Calculated properties

Crystal	Method	Result
C impurity occupying Si site 11 in the amorphous Ti₀.₅₀Si₀.₅₀ contact film on Si (sample 7, neighbouring atoms: 7 Ti and 2 Si)	HSE06 + SOC	segregation energy ΔE_seg vs. bulk -0.37 eV; change in electron Schottky barrier height 0.043 eV
oxygen on a monolayer of Fe on Tc on Fe(110) at +3% strain	r2SCAN (VASP)	adsorption energy of atomic oxygen at 1/4 monolayer coverage -3.73 eV; surface-normal vibrational wavenumber of O at 1/4 ML 482 cm-1
a Σ3(112) grain boundary in Mo with S for its roomy atom	LDA (Quantum ESPRESSO, on a learned potential's structure, mesh ang: 31)	segregation energy per defect -0.94 eV; specific grain-boundary energy -0.61 J m⁻²
B for Si in plane 1 (site 1, with 1 Ti and 4 Si as neighbours) at a contact of amorphous Ti0.50Si0.50 on Si, sample 4	HSE06 + SOC	segregation energy ΔE_seg vs. bulk -0.81 eV; change in electron Schottky barrier height 0.08 eV
lithium diffusion via the O–Si⁴⁺–O path around site 22 (∠Si–O–Si = 150° and 152°) in Si(001)/SiO₂ interface model B with a net charge of +1	r2SCAN (CP2K, on a learned potential's structure, repeats: 2x2x1)	ΔE of the hop -0.470 eV
In for Si in plane 2 (site 2, with 2 Ge and 2 Si as neighbours) at a contact of amorphous Ti0.50(Si,Ge)0.50 on Si0.5Ge0.5, sample 3	DFT-r2SCAN	extra volume due to the impurity atom -1.81 Å^3; residual energy after dopant removal 0.0013 eV; absolute residual volume change after dopant removal 0.39 Å^3
Ru grain boundary on (101̄2) with interstitial hole 1 occupied by O	r2SCAN (VASP, on a learned potential's structure, cutoff ev: 450, mesh ang: 32, semicore: True)	segregation energy per defect -2.05 eV
a Σ17(410) grain boundary in Ir, second form, with S in hole 1 and N for its roomy atom, in a 2-fold cell	PET-MAD (a learned potential)	segregation energy per defect -0.85 eV; grain boundary expansion 0.765 Å
Σ17(410) GB in Cu	r2SCAN (CP2K, on a learned potential's structure, mesh ang: 28, transmission mesh ang: 130)	area-specific resistance (ASR) 0.128 fΩ m²
insertion of SiCl₂ into the H₃Ge–Br bond	CCSD(T) at the basis limit	insertion barrier height 39.82 kJ mol⁻¹; ΔE of reaction -175.09 kJ mol⁻¹
(101̄2) grain-boundary interface in ruthenium	DFT-r2SCAN	specific grain-boundary energy 1.00 J m⁻²; grain boundary expansion 0.0906 Å
O₂ on an O-precovered Mo monolayer on W(110) (3/4 ML O)	HSE06 (VASP)	dissociation barrier of O₂ 0.16 eV; adsorption energy of dissociatively adsorbed O₂ -6.29 eV; work function before O₂ adsorption 6.22 eV